Simulation summary

AFQMC on cohesion (against r2SCAN+rVV10) predicts that monoclinic Y2SrTe4 in C2/m, No. 12 has a change in cohesive energy on going from DFT to auxiliary-field QMC of -0.11 eV per atom.
AFQMC on cohesion (against r2SCAN) gives tetragonal Be4LiP3 in I-4m2, No. 119 a change in cohesive energy on going from DFT to auxiliary-field QMC of -0.07 eV per atom.
AFQMC on cohesion (against r2SCAN+rVV10) gives Ag2CdI4 in I-42m a change in cohesive energy on going from DFT to auxiliary-field QMC of -0.06 eV per atom.
AFQMC on cohesion (against r2SCAN) gives cubic LiI a change in cohesive energy on going from DFT to auxiliary-field QMC of 0.16 eV per atom.
AFQMC on cohesion (against r2SCAN) gives CsK2As in Fm-3m a change in cohesive energy on going from DFT to auxiliary-field QMC of -0.01 eV per atom.
AFQMC on cohesion (against r2SCAN) predicts that rhombohedral ZrPbO3 in R3c, No. 161 has a change in cohesive energy on going from DFT to auxiliary-field QMC of 0.17 eV per atom.
AFQMC on cohesion (against r2SCAN+rVV10) predicts that tetragonal Al2MgSe4 in P-42m, No. 111 has a change in cohesive energy on going from DFT to auxiliary-field QMC of -0.09 eV per atom.
AFQMC on cohesion (against r2SCAN) predicts that triclinic MoB2O6 in P1, No. 1 has a change in cohesive energy on going from DFT to auxiliary-field QMC of -0.10 eV per atom.
AFQMC on cohesion (against r2SCAN) predicts that monoclinic BeB2O4 in P2_1/m, No. 11 has a change in cohesive energy on going from DFT to auxiliary-field QMC of -0.09 eV per atom.
AFQMC on cohesion (against r2SCAN+rVV10) predicts that KLiS in P4/nmm has a change in cohesive energy on going from DFT to auxiliary-field QMC of -0.04 eV per atom.
AFQMC on cohesion (against r2SCAN) gives orthorhombic LiB2CN in Pnma, No. 62 a change in cohesive energy on going from DFT to auxiliary-field QMC of -0.04 eV per atom.
AFQMC on cohesion (against r2SCAN) gives orthorhombic MgCaO2 in Pmmn, No. 59 a change in cohesive energy on going from DFT to auxiliary-field QMC of -0.11 eV per atom.